According to MACE-MPA-0 (machine-learned potential), Pb2NbZrO6 (space group P4/mmm) has a formation energy from the elements of -2.31 eV per atom.
According to PBE, PbGeSi2O8 (space group C2) (remark: doubtful: it includes the strain energy of another functional's geometry) has a formation energy from the elements of -1.83 eV per atom.
At the PBE level, TiNbV2N4 (space group P3m1) shows a formation energy from the elements of -1.15 eV per atom.
At the PBE+D3 level, BeCd4Zn3O8 (space group Pm) (remark: doubtful: it includes the strain energy of another functional's geometry) shows a formation energy from the elements of -1.28 eV per atom.
According to PET-OMat-S (machine-learned potential), GaAlPBi (space group Ima2) has a formation energy from the elements of -0.10 eV per atom.
According to PBE, SrGa2HfO6 (space group Imm2) (remark: doubtful: it includes the strain energy of another functional's geometry) has a formation energy from the elements of -2.47 eV per atom.
According to PBE, InSb3Se2Te4 (space group Pm) (remark: doubtful: it includes the strain energy of another functional's geometry) has a formation energy from the elements of -0.18 eV per atom.
At the r2SCAN level, NaBiO2 (space group R-3m) shows a formation energy from the elements of -1.36 eV per atom.
According to PBEsol, cubic Cs2SnBr6 has a formation energy from the elements of -1.41 eV per atom.
According to r2SCAN+D4, ordered Zn0.5Hg0.5S (space group P-4m2) has a formation energy from the elements of -0.61 eV per atom.
According to WC, Ag4S3 (space group R-3m) (remark: doubtful: it includes the strain energy of another functional's geometry) has a formation energy from the elements of -0.01 eV per atom.
At the optB88-vdW level, Ga3B3N4As2 (space group P3m1) (remark: doubtful: it includes the strain energy of another functional's geometry) shows a formation energy from the elements of 0.11 eV per atom.
At the PW91 level, LaLuO2S (space group P3m1) (remark: doubtful: it includes the strain energy of another functional's geometry) shows a formation energy from the elements of -2.76 eV per atom.
At the PBEsol level, Mo3PtS8 (space group P-6m2) (remark: doubtful: it includes the strain energy of another functional's geometry) shows a formation energy from the elements of -0.83 eV per atom.
At the PBEsol level, ordered PdGe0.125Si0.875 (space group Pm) (remark: doubtful: it includes the strain energy of another functional's geometry) shows a formation energy from the elements of -0.60 eV per atom.
According to PBEsol, CuFeH4 (space group Cmmm) has a formation energy from the elements of 0.17 eV per atom.
According to PET-OMat-S (machine-learned potential), ordered Pd2Ge0.5Si0.5 (space group C2/m) (remark: doubtful) has a formation energy from the elements of -0.54 eV per atom.
According to PBEsol, CrAl2B2 (space group Imm2) has a formation energy from the elements of 0.09 eV per atom.
At the PET-OMat-S (machine-learned potential) level, CaCdSb (space group P-62m) shows a formation energy from the elements of -0.55 eV per atom.
At the PBE level, PbHgS2 (space group R-3m) shows a formation energy from the elements of -0.24 eV per atom.
At the MACE-MPA-0 (machine-learned potential) level, Be2TaVGa2 (space group P-6m2) shows a formation energy from the elements of -0.16 eV per atom.
At the r2SCAN+SOC level, In2GaAs2Sb (space group I4mm) (remark: doubtful: it includes the strain energy of another functional's geometry) shows a formation energy from the elements of -0.01 eV per atom.
According to LDA, SbAlPAs (space group P3m1) has a formation energy from the elements of -0.05 eV per atom.
According to PBE, ordered Cd2Ge0.5Si0.5O4 (space group I-4) has a formation energy from the elements of -1.57 eV per atom.